{"compound": "Ni(EtCp) adsorbed on Ni/Si-terminated NiSi(010) (axes b < a < c)", "method": "rev-vdW-DF2", "minimum adsorbate–surface Ni–Si distance [angstrom]": 2.21, "shortest bond from adsorbate Ni to surface Ni [angstrom]": 2.52, "minimum adsorbate–surface C–Ni distance [angstrom]": 2.14, "minimum adsorbate–surface C–Si distance [angstrom]": 1.94, "longest carbon-carbon bond length in the adsorbate [angstrom]": 1.53, "maximum Ni–C bond distance in the adsorbate [angstrom]": 2.17}
{"compound": "Ni(Me-amd)2 adsorbed on Ni-terminated δ-Ni2Si(100) (axes b < a < c)", "system": "Me-amd: N,N'-dimethylacetamidinate", "method": "rev-vdW-DF2", "minimum adsorbate–surface Ni–Si distance [angstrom]": 2.19, "shortest bond from adsorbate Ni to surface Ni [angstrom]": 2.44, "minimum adsorbate–surface N–Ni distance [angstrom]": 1.94, "maximum C–N bond distance in the adsorbate [angstrom]": 1.47, "length of the C–C bond in the adsorbed state [angstrom]": 1.50, "maximum Ni–N bond distance in the adsorbate [angstrom]": 1.95}